Calculated properties

According to RPBE//r2SCAN+rVV10, the reaction SiH2Cl* → SiH2* + Cl* (decomposition of an adsorbed fragment; the group's Cl moves to a surface Si atom that is three or more bonds from its site, and its Si atom bonds to a surface Si atom that is two bonds from its site) at the two atoms of one dimer (Si-SiH2Cl and Si-Cl) on otherwise clean Si(001)-2×1 under +1.5% in-plane strain (2.44 nm² slab cell) (remark: r2SCAN+rVV10 missed its lab check on barriers; a bare dimer is flat rather than buckled in some state; on this stretched face a flat dimer may be lower; the path was followed in a higher electronic state) has an activation barrier (from the start of the path) of 0.93 eV, a reverse barrier of 1.29 eV and an overall barrier (largest rise from any state to a later one) of 1.01 eV.
At the RPBE//r2SCAN+rVV10 level, the etch step (*Ge)GeCl3 + HCl(g) → *GeH + GeCl4(g) (HCl breaking the last Ge-Ge back bond; once the site has reacted with 2 HCl) on Ge(111), with one Cl on each top Ge atom (1.25 nm² cell) (remark: r2SCAN+rVV10 missed its lab check on barriers; a barrierless path may exist; a lower path may exist; includes the strain of a crowded layer; its electronic state is in doubt; other bonds change too) shows an activation barrier (from the adsorbed state) of 1.71 eV, a transition-state energy (relative to the separated reactants) of 1.78 eV, a reverse barrier (from the adsorbed products) of 4.14 eV and an overall barrier (largest rise from any state to a later one, desorption included) of 1.78 eV.
At the ωB97M-V//r2SCAN+rVV10 level, the reaction NH3(g) → NH2* + H* (dissociative adsorption; NH2 goes to the Al atom and H to the N atom) at two bonded surface atoms (bare Al and bare N) on clean AlN(11-20) (1.07 nm² cell) (remark: r2SCAN+rVV10 missed its lab check on barriers) shows an activation barrier (from the adsorbed state) of 1.40 eV, a transition-state energy (relative to the separated reactants) of -0.54 eV and a reverse barrier of 1.06 eV.
According to rev-vdW-DF2//r2SCAN+rVV10, the etch step (*Si)2(*SiCl)GeCl + Cl2(g) → (*Si)2GeCl2 + *SiCl2 (Cl2 breaking the Ge-Si dimer bond) on Si0.5Ge0.5(100)-(2×1) with one Cl per dimer atom (1.22 nm² cell, Ge site starting with one 2.16 Å bond to Cl and 2.40, 2.41 and 2.46 Å bonds to Si) (remark: r2SCAN+rVV10 missed its lab check on barriers; a lower path may exist; one random arrangement of the alloy) has an activation barrier (from the adsorbed state) of 0.94 eV, a transition-state energy (relative to the separated reactants) of 0.76 eV, a reverse barrier of 2.20 eV and an overall barrier (largest rise from any state to a later one) of 0.94 eV.
According to r2SCAN+rVV10, the reaction OH* + EtSH → SEt* + H2O (surface group's replacement) on hydroxyl-covered α-Al2O3(0001) surface bearing 15.3 bridging OH groups nm⁻² (1.37 nm² slab cell) (remark: not checked against measurements; a lower path may exist; the product isn't quite the equation's) has an activation barrier (from the adsorbed state) of 2.72 eV, a transition-state energy (relative to the separated reactants) of 2.19 eV, a reverse barrier (from the adsorbed products) of 0.67 eV and an overall barrier (largest rise from any state to a later one, desorption included) of 3.06 eV.
At the r2SCAN+rVV10 level, the reaction O-H* + HfCp(NMe2)3 → O-Hf(C5H5)(NMe2)2* + HNMe2 (HfCp(NMe2)3 = (cyclopentadienyl)tris(dimethylamido)hafnium) on monoclinic ZrO2(-111), hydroxylated (4.5 bridging OH per nm²) (lateral cell area: 1.33 nm²) (remark: this method missed its lab check on barriers; a lower, reacted state exists; includes a rearrangement of the surface) shows an activation barrier (from the adsorbed state) of 0.10 eV.
At the rev-vdW-DF2 on r2SCAN+rVV10 geometries level, the reaction B-N + H2O → B-OH + H-N of one molecule with one B-N bond in Si28B24N54C8H10 model of amorphous SiBCN with 8 at.% hydrogen (one 1.45 Å bond, chosen for its low-lying saddle point, between the attacked B (bonded to 3 N) and the leaving N (bonded to 1 H and 2 B, at 104° and 118° to the bond)) (remark: barely checked against measurements; the glass is a bond-switching model; other bonds change too; this glass's gap and easiest reactions may be those of defects; probably about 0.2 eV too low, to judge by coupled cluster on molecules; includes the molecule's move from another atom, where it may react more easily; the attacked bond doesn't fully break) shows an activation barrier (from the molecule's lowest state beside the bond) of 0.80 eV.
At the PBE0-D3(BJ) on r2SCAN+rVV10 geometries level, the reaction Sr-O + H2O → Sr-OH + H-O of one molecule with one Sr-O bond in amorphous SrTiO3 (at one 2.63 Å bond picked for a low transition state, with the attacked Sr bonded to 7 O, and the leaving O to 1 Ti and 3 Sr at angles of 90°, 118° and 145° to the bond) (remark: barely checked against measurements; a learned potential made the glass; other bonds change too; probably about 0.2 eV too low, to judge by coupled cluster on molecules; the search is unsure in glasses with a metal; next to no barrier is left with zero-point energy; the attacked bond doesn't fully break) shows an activation barrier (from the molecule's lowest state beside the bond) of 0.03 eV.
At the ωB97M-V//r2SCAN+rVV10 level, the etch step (*O)2SiF2 + HCl(g) + H2O(g) → (*O)SiClF2 + *OH + H2O(g) (HCl breaking the Si-O back bond, with H2O as the proton's relay; once the site has reacted with 1 HF) on α-cristobalite SiO2(101) with 4.9 single silanols per nm² (1.63 nm² cell) (remark: r2SCAN+rVV10 missed its lab check on barriers; a higher saddle may lie on the way; the saddle covers only a later part of the step; the saddle covers only part of the step) shows an activation barrier (from the start of the path) of 0.96 eV, a transition-state energy (relative to the separated reactants) of 0.19 eV and a reverse barrier (from the adsorbed products) of 0.47 eV.
According to RPBE//r2SCAN+rVV10, the reaction AlHMe2 → AlMe2* + H* (dissociative adsorption) on Ir(111) clean surface (1.02 nm² slab cell) (remark: r2SCAN+rVV10 missed its lab check on barriers; a higher saddle may lie on the way; the saddle covers only a later part of the step; the saddle may be that of another motion) has an activation barrier (from the start of the path) of 0.04 eV and a transition-state energy (relative to the separated reactants) of -2.20 eV.
According to HSE06-D3(BJ)//r2SCAN+rVV10, the reaction Bi (second layer) + Si (top layer) → Bi (top layer) + Si (second layer) (direct exchange between the top two layers; the two bonded atoms swap places directly, with no adatom or vacancy to help) on bare Si(001)-(2×1) surface, biaxial strain −3.0% (2.22 nm² slab cell) (remark: not checked against measurements; its electronic state is in doubt) has an activation barrier (from an intermediate) of 0.64 eV and a reverse barrier of 2.04 eV.
According to rev-vdW-DF2//r2SCAN+rVV10, the reaction Sn (second layer) + Si (top layer) → Sn (top layer) + Si (second layer) (direct exchange between the top two layers; the two bonded atoms swap places directly, with no adatom or vacancy to help) on H-covered Si(001)-2×1 (2.36 nm² cell) (remark: not checked against measurements) has an activation barrier of 2.77 eV, a reverse barrier of 2.74 eV and an overall barrier (largest rise from any state to a later one) of 2.77 eV.
According to RPBE//r2SCAN+rVV10, the reaction SiMe3(NMe2) → C5H14NSi* + H* (by C-H scission; SiMe3(NMe2) = (dimethylamino)trimethylsilane) on clean Cu(110) surface (lateral cell area: 1.08 nm²) (remark: r2SCAN+rVV10 missed its lab check on barriers) has an activation barrier (from the adsorbed state) of 1.29 eV and a transition-state energy (relative to the separated reactants) of 1.83 eV.
According to r2SCAN+rVV10, the reaction N-H* + Ge2H6 → N-GeH2(GeH3)* + H2 on a-Si2N2O with NH2, OH and NH surface densities of 1.7, 3.4 and 3.4 nm⁻² (lateral cell area: 1.18 nm²) (remark: this method missed its lab check on barriers; its edge-sharing tetrahedra may be unusually reactive; one patch of a glass that a learned potential made; the slab has a lower form) has an activation barrier (from the adsorbed state) of 1.83 eV and a transition-state energy (relative to the separated reactants) of 1.36 eV.
According to HSE06-D3(BJ)//r2SCAN+rVV10, the reaction C-H* + HfCl4 → C-HfCl3* + HCl (ligand exchange on a hydrogen-ended surface) on diamond(111), with one H on each top C atom (0.88 nm² cell) (remark: not checked against measurements) has an activation barrier (from the adsorbed state) of 3.58 eV, a transition-state energy (relative to the separated reactants) of 3.07 eV, a reverse barrier (from the adsorbed products) of 1.17 eV and an overall barrier (largest rise from any state to a later one, desorption included) of 3.58 eV.
According to r2SCAN+rVV10, the reaction Hf(NEtMe)4 → Hf(NEtMe)3* + NEtMe* (Hf(NEtMe)4 = tetrakis(ethylmethylamido)hafnium) on W(110)-(2×1)-O (0.5 ML, threefold hollow sites) (lateral cell area: 1.13 nm²) (remark: this method missed its lab check on barriers; crowded by its periodic images) has an activation barrier (from the adsorbed state) of 0.12 eV and a transition-state energy (relative to the separated reactants) of -2.61 eV.
According to RPBE//r2SCAN+rVV10, the reaction Ru(dmpd)2 → C14H21Ru* + H* (by C-H scission; Ru(dmpd)2 = bis(2,4-dimethylpentadienyl)ruthenium) on bare Ru(0001) (1.01 nm² cell) (remark: r2SCAN+rVV10 missed its lab check on barriers; crowded by its periodic images; the adsorbed molecule has a nearly broken bond) has an activation barrier (from the adsorbed state) of 0.08 eV.
According to ωB97M-V//r2SCAN+rVV10, the reaction O-H* + AlMe2(OiPr) → O-AlMe(OiPr)* + CH4 (first ligand exchange) on hydroxylated hexagonal-phase La2O3 (0001) (OH coverage = 10.0 nm⁻²) (1.20 nm² slab cell) (remark: r2SCAN+rVV10 missed its lab check on barriers; a higher saddle may lie on the way) has an activation barrier (from the adsorbed state) of 0.93 eV, a transition-state energy (relative to the separated reactants) of -2.02 eV and a reverse barrier (from the adsorbed products) of 1.82 eV.
At the optB88-vdW//r2SCAN+rVV10 level, the reaction HfCl4 → HfCl3* + Cl* on model ruthenium native oxide, disordered RuO2 on Ru(0001), OH density 3.8 per nm² (lateral cell area: 1.57 nm²) (remark: r2SCAN+rVV10 missed its lab check on barriers; from a constrained structure, not a true saddle; includes a change of the surface's moments; its electronic state is in doubt; one patch of a glass that a learned potential made) shows an activation barrier (from the adsorbed state) of 0.05 eV.
At the RPBE//r2SCAN+rVV10 level, the reaction O-H* + GaEt3 → O-GaEt2* + C2H6 (first ligand exchange) on hydroxylated β-Ga2O3(010), with 5.8 terminal OH and 5.8 bridging OH per nm² (1.37 nm² cell) (remark: r2SCAN+rVV10 missed its lab check on barriers; a lower path may exist) shows an activation barrier (from the adsorbed state) of 0.65 eV, a transition-state energy (relative to the separated reactants) of 1.16 eV, a reverse barrier (from the adsorbed products) of 1.58 eV and an overall barrier (largest rise from any state to a later one, desorption included) of 1.16 eV.
At the optB88-vdW//r2SCAN+rVV10 level, the reaction [C6H5N]H* + Hf(NEtMe)4 → [C6H5N]Hf(NEtMe)3* + HNEtMe (Hf(NEtMe)4 = tetrakis(ethylmethylamido)hafnium) at a full inhibitor layer of aniline (bound by aniline + OH* → C6H6N* + H2O; 4.2 per nm²), less one molecule per cell, on amorphous HfO2 with 6.7×10¹⁴ OH/cm² (lateral cell area: 1.19 nm²) (remark: not checked against measurements; crowded by its periodic images; one patch of a glass that a learned potential made) shows an activation barrier (from the adsorbed state) of 1.01 eV.
At the HSE06-D3(BJ)//r2SCAN+rVV10 level, the ligand transfer F* + Si(CH3)4 → CH3* + SiF(CH3)3, which hands CH3 to a top Y atom (originally bonded to 3 O and 3 F) on Y2O3(111) (bixbyite, Ia-3, fluorinated surface, 3.1 F/nm²) (lateral cell area of 1.94 nm²) (remark: r2SCAN+rVV10 missed its lab check on barriers) shows an activation barrier (from the adsorbed state) of 2.84 eV, a transition-state energy (relative to the separated reactants) of 2.24 eV, a reverse barrier (from the adsorbed products) of 2.10 eV and an overall barrier (largest rise from any state to a later one, desorption included) of 2.84 eV.
At the optB88-vdW//r2SCAN+rVV10 level, the reaction MoO2Cl2 → MoO2Cl2* (between the inhibitors) at a full inhibitor layer of butylamine (bound by BuNH2 → C4H10N* + ½ H2; 5.9 per nm²), less one molecule per cell, on clean Mo(110) surface (lateral cell area: 1.54 nm²) (remark: not checked against measurements; the adsorbed precursor is ionized, so this holds only at about one per cell; the inhibitors move aside, over an unknown barrier; the top may be a constrained point on the way into the layer) shows an activation barrier (from the adsorbed state) of 1.33 eV.
At the PBE0-D3(BJ) on r2SCAN+rVV10 geometries level, the reaction Si-CH3 + CH3OH → Si-OCH3 + CH4 of one molecule with one Si-CH3 bond in organosilicate glass (SiCOH) with CH3/Si = 2/3 (Si27C18O45H54 model) (at the bond site of the lowest-energy saddle point identified) (remark: barely checked against measurements; the glass is a bond-switching model; probably about 0.2 eV too low, to judge by coupled cluster on molecules) shows an activation barrier (from the molecule's lowest state beside the bond) of 2.07 eV.